Computed values

freestanding ZrO2 membrane with (101) faces and 5 cation layers, derived from the polar oIII polymorph (Pca2_1), polar c axis, bare surfaces | r²SCAN+rVV10 (remark: this method missed its lab check; it may have no barrier to the lower form; only metastable) | change from the bulk in the spacing between cation layers 1 and 2 (counted from the polarization's positive face) 1.0 % | change from the bulk in the spacing between cation layers 2 and 3 (counted from the polarization's positive face) -6.1 % | change from the bulk in the spacing between cation layers 3 and 4 (counted from the polarization's positive face) -1.0 % | change from the bulk in the spacing between cation layers 4 and 5 (counted from the polarization's positive face) -6.4 %
rhombohedral LaAlO3 (R-3c), Hf on Al's site next to N on O's site, in its lowest form at each charge | HSE06 (remark: rough, as the host's stress is far from linear; not checked against measurements) | relaxation volume (charge 0) 18.1 Å³ | slope of the formation energy with tensile biaxial strain in the (001) plane (charge 0) -363 meV/% | slope of the formation energy with tensile strain under uniaxial stress along [100] (charge 0, minimum over orientations) -117 meV/% | slope of the formation energy with tensile strain under uniaxial stress along [100] (charge 0, maximum over orientations) -9 meV/%
O-modified Al(111) (3.6 O nm⁻² added to the bare surface), recoil ejection of AlO from the surface, AlO incl. shared ligands, outward surface-normal recoil of 12.33 eV (one trajectory), 6 Al-Al, 1 Al-O, 2 O-Al surface bonds, Al 0.61 Å below the top atom, 0.83 nm² cell, 0 K | r²SCAN molecular dynamics | magnetic moment within the AlO's atomic spheres (at 7.28 fs) 0.00 μB | magnetic moment within the AlO's atomic spheres (at 14.6 fs) 0.00 μB | magnetic moment within the AlO's atomic spheres (at 22.01 fs) 0.00 μB | magnetic moment within the AlO's atomic spheres (at 31.16 fs) 0.12 μB | magnetic moment within the AlO's atomic spheres (at 40.97 fs) 0.00 μB | magnetic moment within the AlO's atomic spheres (at 51.33 fs) 0.00 μB
an O vacancy with added Cl near the interface of amorphous HfO2 on amorphous InGaZnO4, 5.7 Å into the amorphous HfO2 from interface 1 | HSE06 (remark: one site in one model; shallow levels aren't counted; the passivant doesn't stay bonded at the defect; includes a wider rearrangement of the stack; its depth differs with its charge) | stable charge with the Fermi level at the VBM of amorphous InGaZnO4 3 e | stable charge with the Fermi level at the CBM of amorphous InGaZnO4 1 e
adsorbate-free Rh(111), band of the symmetric Rh-C stretch of CH2 bonded to C and two Rh (mixed with the skeletal bend at CH2 bonded to C and two Rh; skeletal bend at Rh bonded to C and 9 Rh; one mode per cell) at the reacting site before the step Et* + H* → C2H6 (earlier: C2H6 dissociates at a bond to H), lateral cell size 1.0 nm² | rev-vdW-DF2 | mean length of the stretching bonds 2.144 Å
a-CaMgSi2O6, reaction Ca-O + H2 → Ca-H + H-O of one molecule with one Ca-O bond, typical Ca–O bond of 2.47 Å, with 5 O around the attacked Ca and 1 Si, 2 Mg and 1 Ca on the leaving O, at angles of 92°, 97° and 117° to the bond | transition-state theory on r²SCAN+rVV10 (remark: not checked against measurements; a learned potential made the glass; other bonds change too; the search is unsure in glasses with a metal; rough, as the saddle's unstable mode wasn't resolved; includes a lasting rearrangement of the glass; no tunnelling or back reaction) | log10 of the rate per bond in s⁻¹ (in equilibrium with the gas at 1 bar, 400 °C) -14.7 | log10 of the rate per bond in s⁻¹ (in equilibrium with the gas at 1 bar, 900 °C) -5.7
clean InP(110), surface In atom (bonded to 3 P, and to N of the adsorbate; 0.2 Å below the adsorbate-free surface's top heavy atom; one of 2 alike) beside reacted Sn(NMe2)4 (split into C6H18N3Sn (on In) and C2H6N (on P)), adsorbed at an areal density of 0.68/nm² | r²SCAN on r²SCAN+rVV10 geometries (remark: other products may be lower) | Bader charge of In (ground state) 1.05 e | Bader charge of In (with the core hole, counting its charge) 1.21 e
unpassivated Si(100) reconstructed into asymmetric dimers with p(2×2) periodicity, band of the antisymmetric C-H stretch of CH3 bonded to N (mixed with the C-H stretch of CH3 bonded to N; the lower in wavenumber of 2 such; 2 modes per cell) at the reacting site after the step HfCp(NMe2)3 → Hf(C5H5)(NMe2)2* + NMe2*, lateral cell size 1.2 nm² | r²SCAN+rVV10 (remark: the product may have lower forms) | mean length of the stretching bonds 1.100 Å | Cartesian force constant between the bond's two atoms (along the bond) 27.7 eV/Å² | share of the named motion in the band 79 %
rock salt MgO, magnesium-site sodium complexed with magnesium-site sodium, charge-state-specific ground-state geometry | DD-r²SCAN (remark: the supercell may bias an open shell's anisotropy; not checked against measurements) | lowest principal value of the elastic dipole (positive if it expands the crystal) (charge 0) 8.1 eV | middle principal value of the elastic dipole (positive if it expands the crystal) (charge 0) 14.4 eV | highest principal value of the elastic dipole (positive if it expands the crystal) (charge 0) 16.3 eV
interstitial H atom near the interface of a HfO2 layer on Ge(001), 1.2 Å into the Ge from interface 2, the lower (001) face of Ge against HfO2, bonded to 1 O at charge +1, bonded to 1 O at charge -1 | HISS (remark: one site in one model; a metastable level in HSE06; includes a wider rearrangement of the stack; the H stays a proton, with its electrons on the stack's own atoms; its depth differs with its charge; the same calculation in HSE06 missed its lab check) | transition level above valence band of Ge (0/-1) 0.62 eV
rutile SnO2, tin-site zinc, charge +2, spin 2, about C2v symmetry, nucleus: O with 2 Sn at 2.16 Å and 1 Zn at 2.33 Å, with the most spin, mean of 2 alike | HSE06 (remark: a lower, rearranged state exists) | principal ¹⁷O hyperfine value (smallest in size) 21.4 MHz | principal ¹⁷O hyperfine value (middle in size) 21.7 MHz | principal ¹⁷O hyperfine value (largest in size) -79.8 MHz | core-polarization part of the isotropic ¹⁷O hyperfine coupling 29.1 MHz
bixbyite In2O3 (#206), hydrogen interstitial complexed with indium-site zinc, In site in a shell of 6 O, mean radius 2.19 Å, charge states +1 and 0 with net moments of 1 μB and 0 μB respectively, the 0 state being metastable | r2SCAN (remark: this method missed its lab check) | transition level above valence band (+1/0) 0.16 eV | transition level below conduction band (+1/0) 1.51 eV